First-principles data

bixbyite In2O3 [Ia-3] / r2SCAN / binding energy of a hydrogen-like donor 28.75 meV / orbital radius of a hydrogen-like donor 23.6 Å / static permittivity that screens a point charge 10.5
kyanite-type Al<sub>2</sub>GeO<sub>5</sub> / r2SCAN / binding energy of a hydrogen-like donor 103.72 meV / orbital radius of a hydrogen-like donor 8.1 Å / static permittivity that screens a point charge 8.6
monoclinic Hg<sub>2</sub>PCl<sub>2</sub> [C2/m] / r2SCAN+rVV10 / binding energy of a hydrogen-like donor 13.19 meV / orbital radius of a hydrogen-like donor 24.4 Å / static permittivity that screens a point charge 22.3
Zn3(PO4)2 [P-1] / PBEsol / binding energy of a hydrogen-like donor 88.78 meV / orbital radius of a hydrogen-like donor 8.8 Å / static permittivity that screens a point charge 9.5
scheelite-type hafnium germanate / r2SCAN / binding energy of a hydrogen-like donor 79.52 meV / orbital radius of a hydrogen-like donor 5.6 Å / static permittivity that screens a point charge 16.1
MgZrSb2O8 [P2] / r2SCAN / binding energy of a hydrogen-like donor 40.79 meV / orbital radius of a hydrogen-like donor 12.0 Å / static permittivity that screens a point charge 14.5
spinel zinc gallate [Fd-3m] / r2SCAN / binding energy of a hydrogen-like donor 39.27 meV / orbital radius of a hydrogen-like donor 17.2 Å / static permittivity that screens a point charge 10.5
monoclinic LuNaO<sub>2</sub> [C2/m] / r2SCAN / binding energy of a hydrogen-like donor 34.37 meV / orbital radius of a hydrogen-like donor 13.8 Å / static permittivity that screens a point charge 15.0
inverse perovskite strontium lithium hydride / r2SCAN / binding energy of a hydrogen-like donor 31.39 meV / orbital radius of a hydrogen-like donor 15.3 Å / static permittivity that screens a point charge 14.9
monoclinic InGe<sub>2</sub>SbO<sub>8</sub> [C2/c] / r2SCAN / binding energy of a hydrogen-like donor 21.01 meV / orbital radius of a hydrogen-like donor 25.5 Å / static permittivity that screens a point charge 13.4
cubic Cd<sub>4</sub>P<sub>2</sub>Cl<sub>3</sub> [Pa-3] / r2SCAN+rVV10 / binding energy of a hydrogen-like donor 56.17 meV / orbital radius of a hydrogen-like donor 11.9 Å / static permittivity that screens a point charge 11.1